HF on clean Ge(100)-p(2×2) with buckled dimers, molecular adsorbate, areal density 0.78 nm⁻²; r2SCAN+rVV10; shortest nonbonded distance from adsorbate F to surface Ge: 2.63 Å; largest change in F-H bond length on adsorption: 0.020 Å